Relaxed structures from a DFT study of a Si dangling bond (backed by three Si) near the interface of SiO2 on Si(001) (model 3)

They can include metastable forms and reference structures, such as a clean host or a free molecule. Learned potentials proposed many of the starting structures, and made any amorphous part.

A reaction's end (H7O70Si133, net moment 1 μB), relaxed in HSE06:
210
Lattice="10.8886 0 0 0 10.8886 0 0.5359 0.1607 30.0152" pbc="T T T"
O 2.794 8.19 0.123
O 8.346 2.669 0.232
Si 4.432 4.123 0.631
Si 1.671 7.083 0.61
Si 3.869 9.334 0.62
Si 1.322 1.302 0.747
Si 7.883 7.319 0.671
Si 7.257 1.555 0.764
Si 9.495 3.691 0.827
Si 9.306 9.168 0.789
H 6.422 7.405 1.489
Si 2.829 5.405 1.851
Si 8.438 5.452 1.934
Si 2.831 0.038 1.991
Si 5.695 2.777 2.049
Si 0.164 8.211 2.015
Si 5.328 8.331 2.149
Si 8.3 10.844 2.095
Si 0.057 2.567 2.205
Si 4.243 1.393 3.326
Si 1.491 4.075 3.318
Si 6.994 4.192 3.374
Si 4.118 6.748 3.363
Si 9.724 6.803 3.368
Si 1.487 9.578 3.393
Si 6.855 9.574 3.431
Si 9.609 1.258 3.543
Si 2.859 2.736 4.686
Si 0.164 5.429 4.726
Si 5.557 5.471 4.723
Si 8.278 8.146 4.681
Si 2.815 8.157 4.718
Si 5.532 0.051 4.769
Si 8.281 2.756 4.752
Si 0.132 10.846 4.829
Si 1.498 1.381 6.087
Si 6.906 1.41 6.109
Si 4.204 4.096 6.072
Si 9.676 4.082 6.09
Si 1.478 6.809 6.102
Si 6.922 6.825 6.083
Si 4.179 9.527 6.078
Si 9.614 9.488 6.107
Si 8.29 5.443 7.42
Si 2.853 5.457 7.444
Si 5.556 8.19 7.439
Si 2.83 10.891 7.438
Si 8.275 10.906 7.438
Si 0.133 2.723 7.455
Si 5.549 2.753 7.454
Si 10.984 8.143 7.452
Si 4.187 1.378 8.78
Si 9.644 1.364 8.814
Si 1.497 4.083 8.8
Si 6.934 4.098 8.801
Si 4.209 6.823 8.813
Si 9.641 6.783 8.8
Si 1.458 9.526 8.789
Si 6.904 9.558 8.801
Si 11.014 5.426 10.145
Si 8.269 8.157 10.113
Si 5.534 10.935 10.143
Si 2.859 2.73 10.159
Si 8.278 2.732 10.175
Si 5.585 5.459 10.16
Si 2.826 8.187 10.159
Si 11.004 10.879 10.162
Si 1.503 1.355 11.5
Si 6.865 1.402 11.53
Si 4.233 4.092 11.519
Si 9.662 4.09 11.527
Si 1.487 6.776 11.502
Si 6.944 6.82 11.519
Si 9.611 9.499 11.475
Si 4.174 9.591 11.504
Si 11.044 2.711 12.836
Si 10.946 8.093 12.81
Si 5.56 8.226 12.795
Si 8.2 10.843 12.788
Si 2.897 5.455 12.869
Si 8.307 5.457 12.896
Si 2.836 10.927 12.927
Si 5.549 2.778 12.966
Si 9.585 1.316 14.04
Si 1.418 9.44 14.107
Si 1.548 4.057 14.197
Si 4.267 6.894 14.183
Si 6.869 9.527 14.231
Si 6.954 4.166 14.318
Si 9.645 6.797 14.304
Si 4.188 1.412 14.357
Si 10.866 10.755 15.359
Si 8.364 2.679 15.494
Si 11.089 5.395 15.55
Si 2.804 8.178 15.495
Si 5.751 5.765 15.628
Si 8.237 8.191 15.616
Si 3.027 2.977 15.727
Si 5.567 10.905 15.651
O 1.04 0.878 16.086
Si 10.094 3.655 16.738
Si 4.201 4.631 16.835
Si 7.254 1.159 16.891
Si 1.776 6.562 16.853
Si 3.993 9.63 16.866
Si 9.38 9.758 16.868
Si 0.803 2.018 17.209
O 2.317 2.61 17.213
Si 6.895 7.133 17.238
O 2.997 5.61 17.388
O 8.331 10.912 17.396
H 3.083 10.561 17.587
O 5.002 4.013 18.109
H 9.681 4.044 18.098
O 6.741 2.012 18.183
O 1.05 7.207 18.157
O 9.974 8.992 18.19
Si 5.362 8.537 18.368
O 11.175 1.251 18.534
Si 6.293 3.412 18.855
O 7.535 4.463 18.891
O 9.543 6.444 18.924
Si 10.601 7.679 18.912
Si 7.971 6.025 19.113
O 5.967 9.818 19.22
O 4.767 7.516 19.518
Si 10.908 1.241 20.12
O 5.821 3.119 20.354
O 11.041 8.13 20.4
O 9.323 1.173 20.491
O 0.658 2.597 20.684
O 7.72 6.322 20.705
Si 5.647 10.392 20.705
O 0.695 10.772 20.705
O 4.667 0.781 20.752
O 3.248 2.938 21.022
Si 4.568 7.66 21.124
Si 4.716 2.331 21.218
Si 10.937 9.433 21.349
O 7.04 10.867 21.341
O 1.592 4.95 21.405
O 3.049 7.243 21.473
O 4.916 9.195 21.525
Si 8.594 0.232 21.601
Si 1.777 3.332 21.572
O 9.359 9.698 21.608
O 5.534 6.689 21.971
Si 7.026 6.111 22.159
Si 2.334 6.062 22.312
O 6.994 4.552 22.614
O 5.232 2.512 22.743
O 0.798 9.162 22.742
O 8.742 0.927 23.041
O 1.515 2.814 23.074
O 3.472 5.235 23.109
O 1.343 6.697 23.41
O 7.739 6.949 23.353
Si 6.221 3.492 23.574
H 1.973 3.216 23.816
Si 0.677 8.073 23.923
O 10.031 7.777 24.243
O 7.23 2.558 24.417
Si 8.101 1.199 24.486
O 5.354 4.345 24.64
Si 3.937 5.103 24.638
Si 8.605 7.226 24.691
O 7.185 10.81 24.928
O 1.38 8.636 25.243
O 2.78 4.186 25.312
O 4.061 6.562 25.298
O 9.339 1.422 25.497
O 8.777 5.839 25.518
O 7.963 8.371 25.66
O 5.447 8.814 25.704
H 2.87 10.595 25.825
Si 6.879 9.554 25.909
O 0.793 2.667 26.123
Si 4.551 7.641 26.399
Si 2.172 9.439 26.397
Si 10.19 2.224 26.602
Si 2.049 3.559 26.606
O 9.405 3.602 26.934
Si 8.985 5.167 26.976
O 3.256 8.387 27.022
O 3.111 2.616 27.37
O 5.27 4.151 27.426
O 6.914 10.162 27.423
O 5.398 6.807 27.501
O 1.124 9.967 27.513
O 1.611 4.784 27.551
O 10.164 5.999 27.744
O 10.381 1.188 27.838
O 5.365 1.435 27.757
O 7.592 5.264 27.761
Si 4.57 2.818 28.028
Si 6.034 5.438 28.091
Si 6.145 0.218 28.499
Si 11.089 10.797 28.543
Si 0.579 5.488 28.57
H 8.088 8.188 28.609
O 7.673 7.577 29.225
O 9.998 9.784 29.205
O 1.375 6.678 29.32
O 5.105 10.179 29.325
O 7.213 0.906 29.486
O 4.439 3.116 29.613
O 10.961 4.369 29.608
O 5.795 5.354 29.7
O 1.054 0.391 29.817
H 2.416 2.467 29.858
